First-principles data

DFT-PBEsol gives K2LiGaP2 (space group Ibam) an isotropic shear modulus μ (Hill approximation) of 19.78 GPa, a Young's modulus (Voigt–Reuss–Hill average) of 48.48 GPa, a max. Γ phonon freq. (computed cell) of 374.3 cm⁻¹, a Poisson's ratio from the Hill-averaged bulk and shear moduli of 0.225, a polycrystalline longitudinal sound velocity of 4.590 km s⁻¹ and a polycrystalline shear wave velocity of 2.733 km s⁻¹.